DFT results

Calculations on monoclinic Ir<sub>2</sub>Cu<sub>2</sub>SO<sub>5</sub> (No. 8) with SevenNet-l3i5 (machine-learned potential) (remark: doubtful: it relaxed to a cell whose proportions differ from the given one's by over 8%) yield a formation energy of -0.49 eV atom⁻¹.
Calculations on tetragonal Ni<sub>2</sub>HfGe<sub>2</sub> (nickel hafnium germanide) (No. 139) with DFT-PBEsol yield a formation energy of -0.54 eV atom⁻¹.
With DFT (r2SCAN), we obtain for BeZnSi2P4 (Ama2) a formation energy of -0.35 eV atom⁻¹.
Calculations on tetragonal RhAgAuZn<sub>3</sub> intermetallic (No. 139) with hybrid DFT (HSE06) yield a formation energy of -0.34 eV atom⁻¹.
Calculations on a nanosheet of triclinic PtTeSe<sub>4</sub> (No. 2) (1 layer) with DFT (LDA) (remark: doubtful: it includes the strain energy of another functional's geometry) yield a formation energy of -0.03 eV atom⁻¹.
With DFT (LDA), we obtain for orthorhombic ZrCuGe (zirconium copper germanide) (No. 62) (remark: doubtful: it includes the strain energy of another functional's geometry) a formation energy of -0.64 eV atom⁻¹.
Calculations on tetragonal MgBePbGeP<sub>4</sub> (No. 82) with PET-OMat-S (machine-learned potential) yield a formation energy of -0.18 eV atom⁻¹.
With DFT (r2SCAN), we obtain for a sheet of Na2TcI6 (R-3) (1 layer) (remark: doubtful: it includes the strain energy of another functional's geometry) a formation energy of -0.76 eV atom⁻¹.
Calculations on tetragonal Nb<sub>8</sub>Mo intermetallic (No. 139) with hybrid DFT (HSE06) (remark: doubtful: it includes the strain energy of another functional's geometry) yield a formation energy of -0.02 eV atom⁻¹.
With DFT (LDA), we obtain for stannite Cu<sub>2</sub>HgSiTe<sub>4</sub> (No. 121) (remark: doubtful: it includes the strain energy of another functional's geometry) a formation energy of 0.01 eV atom⁻¹.
As measured, H2CoO2 (P-3m1) has a formation enthalpy of -540 kJ/mol, or -1.12 eV/atom (brucite type). Calculations on brucite-type H<sub>2</sub>CoO<sub>2</sub> with r2SCAN+rVV10 yield a formation energy of -1.04 eV atom⁻¹.
Calculations on trigonal VW<sub>3</sub>CN<sub>3</sub> (No. 156) with PET-MAD-S 1.6 (machine-learned potential) yield a formation energy of -0.44 eV atom⁻¹.